Simulation summary

Calculations on the RbTlAu2I4 (010) surface (I222, no. 23) (12.8 Å slab) with r2SCAN meta-GGA yield an electron affinity of 3.09 eV.
With HSE06 hybrid DFT, we obtain for the chalcopyrite zinc tin nitride (110) surface (I-42d, no. 122) (10.0 Å slab) an electron affinity of 4.62 eV.